{"formula": "Cs₂K₄SeS₂", "sg": "P-3m1, No. 164", "xc": "DFT-HSE06", "volume [Å³/atom]": 39.2}
{"formula": "Sc7Pd40BeSn8", "sg": "I4/mmm", "xc": "DFT-r2SCAN", "volume [Å³/atom]": 17.0}
{"formula": "LaCo₂Al₉", "sg": "P6/mmm, No. 191", "xc": "DFT-r2SCAN", "volume [Å³/atom]": 17.1}
{"formula": "Ni₃RhSe₈", "sg": "R-3, No. 148", "xc": "DFT-r2SCAN", "volume [Å³/atom]": 18.2}